Simulation summary

With HSE06, we obtain for rhombohedral Ag6F12Zn (space group R-3) a calculated band gap of 0.00 eV.